Computed values

formula, symmetry, method, total magnetic moment per atom [μ_B/atom]
Hf2O3Se, C2/m, r²SCAN+rVV10, 0.00
Zr3O, P6222, DFT (PBEsol), 0.00